DFT results

perovskite CaTiO3:Mg,Ta (1 Mg_Ti + 2 Ta_Ti per 8 f.u.), minimum-energy configuration among those sampled, fully optimized, P1 symmetry, a ≤ b ≤ c in pseudocubic notation by DFT (PBEsol) (remark: not checked against measurements; includes local shifts around the defects) => mean Ti polar displacement along the a axis 0.024 Å, avg. Ti polar shift ∥ b 0.011 Å, mean polar off-centring of titanium along the c axis 0.047 Å
anatase polymorph of TiO2 with 1 Be and 2 Sb incorporated substitutionally at Ti sites for every 8 formula units, stress-free P1 structure, lowest-energy arrangement identified, parent anatase axes, a ≤ b by DFT (PBEsol) (remark: not checked against measurements; includes local shifts around the defects) => mean Ti polar displacement along the a axis 0.021 Å, avg. Ti polar shift ∥ b 0.002 Å, mean polar off-centring of titanium along the c axis 0.046 Å, formal-charge ionic polarization 15.3 μC cm⁻²
perovskite SrTiO3:Sc,Ta (1 Sc_Ti + 1 Ta_Ti per 4 f.u.), minimum-energy configuration among those sampled, fully optimized, P1 symmetry, a ≤ b ≤ c in pseudocubic notation by DFT (LDA) (remark: not checked against measurements; functionals disagree on how polar it is; omits the quantum motion that keeps real SrTiO3 non-polar; includes local shifts around the defects) => mean Ti polar displacement along the a axis 0.036 Å, avg. Ti polar shift ∥ b 0.030 Å, mean polar off-centring of titanium along the c axis 0.002 Å
Al-substituted rutile TiO2 with interstitial hydrogen (8-f.u. supercell, 1 Al_Ti, 1 H_i), lowest-energy arrangement considered, (101) film with in-plane lattice parameters fixed to those of SnO2, SG P1, axes as in ideal rutile by DFT (LDA) (remark: not checked against measurements; for one orientation of the dopants; undoped rutile TiO2 comes out much too soft; includes local shifts around the defects) => mean Ti polar displacement along the a axis 0.008 Å, avg. Ti polar shift ∥ b 0.110 Å, mean polar off-centring of titanium along the c axis 0.060 Å
BaTiO3 in its perovskite form, (111) film, -2% epitaxial strain, R3m structure, pseudocubic cell with a ≤ b ≤ c by DFT (PBEsol) (remark: not checked against measurements) => mean Ti polar displacement along the a axis 0.082 Å, avg. Ti polar shift ∥ b 0.082 Å, mean polar off-centring of titanium along the c axis 0.082 Å
perovskite SrTiO3 with 1 La for Sr and 1 Al for Ti in 4 formula units, lowest arrangement found, (001) film clamped to the lattice of SrVO3, space group P2, pseudocubic axes a ≤ b by DFT (LDA) (remark: not checked against measurements; for one orientation of the dopants; omits the quantum motion that keeps real SrTiO3 non-polar; includes local shifts around the defects) => mean Ti polar displacement along the a axis 0.000 Å, avg. Ti polar shift ∥ b 0.000 Å, mean polar off-centring of titanium along the c axis 0.005 Å, formal-charge ionic polarization 0.5 μC cm⁻²
perovskite SrTiO3 with 2 Er substituting for Ti and 1 O vacancy per 4 formula units, unstressed, most stable arrangement identified, Pm space group, pseudo-cubic notation with a ≤ b ≤ c by DFT (LDA) (remark: not checked against measurements; omits the quantum motion that keeps real SrTiO3 non-polar; includes local shifts around the defects) => mean Ti polar displacement along the a axis 0.029 Å, avg. Ti polar shift ∥ b 0.057 Å, mean polar off-centring of titanium along the c axis 0.000 Å, formal-charge ionic polarization 2.5 μC cm⁻²
Al-substituted rutile TiO2 (8-f.u. supercell, 2 Al_Ti, 1 oxygen vacancy), lowest arrangement found, (101) film at 0% biaxial strain, space group Cm, the ideal rutile cell's axes by r2SCAN+rVV10 (remark: not checked against measurements; undoped rutile TiO2 comes out much too soft; includes local shifts around the defects) => mean Ti polar displacement along the a axis 0.038 Å, avg. Ti polar shift ∥ b 0.038 Å, mean polar off-centring of titanium along the c axis 0.042 Å, formal-charge ionic polarization 12.4 μC cm⁻²
8-formula-unit SrTiO3 perovskite supercell with 5 Ca substituted for Sr, single SQS realization in space group Pm, no external stress, a ≤ b ≤ c in the pseudocubic frame by DFT (LDA) (remark: not checked against measurements; the perovskite cell's tilts and polarity may come from its cation order; omits the quantum motion that keeps real SrTiO3 non-polar; includes local shifts around the defects) => mean Ti polar displacement along the a axis 0.000 Å, avg. Ti polar shift ∥ b 0.037 Å, mean polar off-centring of titanium along the c axis 0.038 Å
Zr-substituted anatase TiO2 (1 Zr on Ti sites per 8 formula units), (101) film at +2% biaxial strain, space group P1, the ideal anatase cell's axes by DFT (PBEsol) (remark: not checked against measurements; includes local shifts around the defects) => mean Ti polar displacement along the a axis 0.004 Å, avg. Ti polar shift ∥ b 0.014 Å, mean polar off-centring of titanium along the c axis 0.002 Å
perovskite SrTiO3 with 1 Mg substituting for Ti and 1 O vacancy per 8 formula units, unstressed, most stable arrangement identified, Pm space group, pseudo-cubic notation with a ≤ b ≤ c by DFT (LDA) (remark: not checked against measurements; omits the quantum motion that keeps real SrTiO3 non-polar; includes local shifts around the defects) => mean Ti polar displacement along the a axis 0.021 Å, avg. Ti polar shift ∥ b 0.019 Å, mean polar off-centring of titanium along the c axis 0.000 Å
SrTiO3–BaTiO3 perovskite superlattice with (110) orientation, 3 and 1 cation planes in turn, stress-free, space group Pm, pseudocubic axes a ≤ b by DFT (PBEsol) (remark: not checked against measurements; functionals disagree on how polar it is; its symmetry isn't settled; omits the quantum motion that keeps real SrTiO3 non-polar) => mean Ti polar displacement along the a axis 0.071 Å, avg. Ti polar shift ∥ b 0.071 Å, mean polar off-centring of titanium along the c axis 0.048 Å
Mg-substituted rutile TiO2 with interstitial hydrogen (16-f.u. supercell, 1 Mg_Ti, 2 H_i), most stable ordering identified (P1), optimized at zero stress, undistorted rutile axes labeled so that a ≤ b by DFT (PBEsol) (remark: not checked against measurements; the rutile cell can't hold a distortion that may lower it; functionals disagree on whether it's polar; undoped rutile TiO2 comes out much too soft; includes local shifts around the defects) => mean Ti polar displacement along the a axis 0.000 Å, avg. Ti polar shift ∥ b 0.001 Å, mean polar off-centring of titanium along the c axis 0.007 Å
Ga-doped SrTiO3 perovskite with 1 Ga on Ti sites and 1 interstitial hydrogen per 8 f.u., unstressed, most stable arrangement identified, Pm space group, pseudo-cubic notation with a ≤ b ≤ c by DFT (LDA) (remark: not checked against measurements; functionals disagree on whether it's polar; omits the quantum motion that keeps real SrTiO3 non-polar; includes local shifts around the defects) => mean Ti polar displacement along the a axis 0.015 Å, avg. Ti polar shift ∥ b 0.058 Å, mean polar off-centring of titanium along the c axis 0.000 Å
rutile TiO2 with 1 In for Ti and 1 interstitial Li in 8 formula units, lowest arrangement found, stress-free, space group P1, the ideal rutile cell's axes a ≤ b by DFT (LDA) (remark: not checked against measurements; functionals disagree on how polar it is; undoped rutile TiO2 comes out much too soft; includes local shifts around the defects) => mean Ti polar displacement along the a axis 0.008 Å, avg. Ti polar shift ∥ b 0.018 Å, mean polar off-centring of titanium along the c axis 0.006 Å
perovskite SrTiO3 with 1 La for Sr and 1 Sc for Ti in 8 formula units, one quasi-random cell, stress-free, space group R3, pseudocubic axes a ≤ b ≤ c by DFT (LDA) (remark: not checked against measurements; its symmetry isn't settled; omits the quantum motion that keeps real SrTiO3 non-polar; includes local shifts around the defects) => mean Ti polar displacement along the a axis 0.041 Å, avg. Ti polar shift ∥ b 0.041 Å, mean polar off-centring of titanium along the c axis 0.041 Å
(Ca, F) co-doped rutile TiO2 with 1 Ca replacing Ti and 2 F replacing O in 16 formula units, most stable ordering identified (P1), optimized at zero stress, undistorted rutile axes labeled so that a ≤ b by DFT (PBEsol) (remark: not checked against measurements; the rutile cell can't hold a distortion that may lower it; undoped rutile TiO2 comes out much too soft; includes local shifts around the defects) => mean Ti polar displacement along the a axis 0.022 Å, avg. Ti polar shift ∥ b 0.014 Å, mean polar off-centring of titanium along the c axis 0.006 Å, formal-charge ionic polarization 4.9 μC cm⁻²
Ga-substituted rutile TiO2 (8-f.u. supercell, 2 Ga_Ti, 1 oxygen vacancy), lowest-energy arrangement considered, (101) film with in-plane lattice parameters fixed to those of SnO2, SG P1, axes as in ideal rutile by r2SCAN+rVV10 (remark: not checked against measurements; for one orientation of the dopants; undoped rutile TiO2 comes out much too soft; includes local shifts around the defects) => mean Ti polar displacement along the a axis 0.132 Å, avg. Ti polar shift ∥ b 0.075 Å, mean polar off-centring of titanium along the c axis 0.086 Å
8-formula-unit SrTiO3 perovskite supercell with 1 Sn substituted for Ti, stress-free, space group R3, pseudocubic axes a ≤ b ≤ c by DFT (LDA) (remark: not checked against measurements; omits the quantum motion that keeps real SrTiO3 non-polar; includes local shifts around the defects) => mean Ti polar displacement along the a axis 0.028 Å, avg. Ti polar shift ∥ b 0.028 Å, mean polar off-centring of titanium along the c axis 0.028 Å
In-substituted rutile TiO2 with interstitial hydrogen (8-f.u. supercell, 2 In_Ti, 2 H_i), lowest arrangement found, stress-free, space group Ima2, the ideal rutile cell's axes a ≤ b by DFT (LDA) (remark: not checked against measurements; undoped rutile TiO2 comes out much too soft; includes local shifts around the defects) => mean Ti polar displacement along the a axis 0.046 Å, avg. Ti polar shift ∥ b 0.046 Å, mean polar off-centring of titanium along the c axis 0.000 Å, formal-charge ionic polarization 8.7 μC cm⁻²
(B, F) co-doped rutile TiO2 with 1 B replacing Ti and 1 F replacing O in 8 formula units, most stable ordering identified (P1), optimized at zero stress, undistorted rutile axes labeled so that a ≤ b by DFT (LDA) (remark: not checked against measurements; undoped rutile TiO2 comes out much too soft; includes local shifts around the defects) => mean Ti polar displacement along the a axis 0.014 Å, avg. Ti polar shift ∥ b 0.022 Å, mean polar off-centring of titanium along the c axis 0.058 Å
nitrogen-doped TiO2 anatase with interstitial hydrogen (1 N in place of O and 1 H_int in 16 formula units), stress-free Pm cell, most stable ordering found, in the frame of the ideal anatase cell with a ≤ b by DFT (LDA) (remark: not checked against measurements; includes local shifts around the defects) => mean Ti polar displacement along the a axis 0.013 Å, avg. Ti polar shift ∥ b 0.000 Å, mean polar off-centring of titanium along the c axis 0.002 Å, formal-charge ionic polarization 2.3 μC cm⁻²
8-formula-unit SrTiO3 perovskite supercell with 4 Ca substituted for Sr, single SQS, (001) film under 0% biaxial strain, space group Pm, pseudocubic axes a ≤ b by DFT (LDA) (remark: not checked against measurements; the perovskite cell's tilts and polarity may come from its cation order; for one orientation of the dopants; omits the quantum motion that keeps real SrTiO3 non-polar; includes local shifts around the defects) => mean Ti polar displacement along the a axis 0.117 Å, avg. Ti polar shift ∥ b 0.031 Å, mean polar off-centring of titanium along the c axis 0.000 Å
anatase polymorph of TiO2 with 1 Lu and 1 Ta incorporated substitutionally at Ti sites for every 8 formula units, stress-free P2 structure, lowest-energy arrangement identified, parent anatase axes, a ≤ b by DFT (PBEsol) (remark: not checked against measurements; functionals disagree on whether it's polar; includes local shifts around the defects) => mean Ti polar displacement along the a axis 0.020 Å, avg. Ti polar shift ∥ b 0.020 Å, mean polar off-centring of titanium along the c axis 0.000 Å
4-formula-unit SrTiO3 perovskite supercell with 1 Zr substituted for Ti, film orientation: (001), biaxial strain: -1%, SG: P1, axes: pseudocubic, a ≤ b by r2SCAN+rVV10 (remark: not checked against measurements; for one orientation of the dopants; omits the quantum motion that keeps real SrTiO3 non-polar; includes local shifts around the defects) => mean Ti polar displacement along the a axis 0.005 Å, avg. Ti polar shift ∥ b 0.004 Å, mean polar off-centring of titanium along the c axis 0.092 Å
perovskite SrTiO3 with 2 Al substituting for Ti and 1 O vacancy per 8 formula units, lowest arrangement found, stress-free, space group Amm2, pseudocubic axes a ≤ b ≤ c by DFT (LDA) (remark: not checked against measurements; omits the quantum motion that keeps real SrTiO3 non-polar; includes local shifts around the defects) => mean Ti polar displacement along the a axis 0.007 Å, avg. Ti polar shift ∥ b 0.007 Å, mean polar off-centring of titanium along the c axis 0.000 Å
perovskite CaTiO3:Sc,Nb (1 Sc_Ti + 1 Nb_Ti per 8 f.u.), minimum-energy configuration among those sampled, fully optimized, P1 symmetry, a ≤ b ≤ c in pseudocubic notation by DFT (LDA) (remark: not checked against measurements; includes local shifts around the defects) => mean Ti polar displacement along the a axis 0.008 Å, avg. Ti polar shift ∥ b 0.031 Å, mean polar off-centring of titanium along the c axis 0.013 Å
Ga-substituted rutile TiO2 with interstitial lithium (8-f.u. supercell, 2 Ga_Ti, 2 Li_i), most stable ordering identified (C2), optimized at zero stress, undistorted rutile axes labeled so that a ≤ b by DFT (PBEsol) (remark: not checked against measurements; functionals give different forms of the rutile cell; undoped rutile TiO2 comes out much too soft; includes local shifts around the defects) => mean Ti polar displacement along the a axis 0.000 Å, avg. Ti polar shift ∥ b 0.000 Å, mean polar off-centring of titanium along the c axis 0.004 Å, formal-charge ionic polarization 3.4 μC cm⁻²
rutile TiO2 with 4 La for Ti and 2 O vacancies in 8 formula units, lowest arrangement found, stress-free, space group Cc, the ideal rutile cell's axes a ≤ b by DFT (LDA) (remark: not checked against measurements; the rutile cell is probably only metastable; the rutile cell is partly reconstructed; undoped rutile TiO2 comes out much too soft; includes local shifts around the defects) => mean Ti polar displacement along the a axis 0.013 Å, avg. Ti polar shift ∥ b 0.013 Å, mean polar off-centring of titanium along the c axis 0.160 Å, formal-charge ionic polarization 30.1 μC cm⁻²
TiO2 in the rutile structure with Ti partially replaced by Mg and W (1 and 1, respectively, in 8 formula units), most stable ordering identified (P1), optimized at zero stress, undistorted rutile axes labeled so that a ≤ b by r2SCAN+rVV10 (remark: not checked against measurements; undoped rutile TiO2 comes out much too soft; includes local shifts around the defects) => mean Ti polar displacement along the a axis 0.014 Å, avg. Ti polar shift ∥ b 0.007 Å, mean polar off-centring of titanium along the c axis 0.062 Å
SrTiO3 in its perovskite form, (110) film at +1% biaxial strain, space group Cc, pseudocubic axes a ≤ b by DFT (PBEsol) (remark: not checked against measurements; omits the quantum motion that keeps real SrTiO3 non-polar) => mean Ti polar displacement along the a axis 0.044 Å, avg. Ti polar shift ∥ b 0.044 Å, mean polar off-centring of titanium along the c axis 0.098 Å
Al-substituted rutile TiO2 (8-f.u. supercell, 2 Al_Ti, 1 oxygen vacancy), lowest-energy arrangement considered, (100) film with in-plane lattice parameters fixed to those of RuO2, SG P1, axes as in ideal rutile by DFT (PBEsol) (remark: not checked against measurements; functionals give different space groups; undoped rutile TiO2 comes out much too soft; includes local shifts around the defects) => mean Ti polar displacement along the a axis 0.039 Å, avg. Ti polar shift ∥ b 0.039 Å, mean polar off-centring of titanium along the c axis 0.112 Å